Computed values

Calculations on Y2VAsO8 [I-4m2] with r2SCAN yield a density of 4.508 g/cm³, a mean distance to the nearest neighbour of 1.803 Å, a lattice constant a of 7.101 Å, a lattice constant c of 6.307 Å and a mean distance from V to its 4 nearest neighbours of 1.711 Å.
Calculations on Au5In [P-6m2] with r2SCAN yield a density of 16.58 g/cm³, a mean distance to the nearest neighbour of 2.914 Å, a lattice constant a of 2.997 Å, a lattice constant c of 14.16 Å and a mean distance from the Au site to its 12 nearest neighbours of 2.957 Å.
With PBEsol, we obtain for MnCu2I4 [I-42m, tetragonal] a density of 5.412 g/cm³, a mean distance to the nearest neighbour of 2.589 Å, a lattice constant a of 5.970 Å, a lattice constant c of 11.88 Å and a mean distance from the Mn site to its 4 nearest neighbours of 2.659 Å.
Calculations on CaSr3SO3 [Pm-3m, cubic] with HSE06 yield a density of 4.065 g/cm³, a mean distance to the nearest neighbour of 2.694 Å, a lattice constant a of 5.388 Å, a mean distance from O to its 6 nearest neighbours of 2.694 Å and a mean distance from S to its 6 nearest neighbours of 2.694 Å.